DFT results

When NbVW2 (space group C2/m) is calculated with DFT (PBE), the density is 13.36 g/cm³, the mean distance to the nearest neighbour is 2.701 Å, the lattice constant a is 10.50 Å, the lattice constant b is 8.957 Å, the lattice constant c is 6.923 Å and the β of the conventional cell is 128.6 °.
We ran EAM (force field) on TaW2Mo2 (space group C2/m) (+1.6% biaxial strain in the (001) plane) and found that its volume is 16.5 Å³/atom.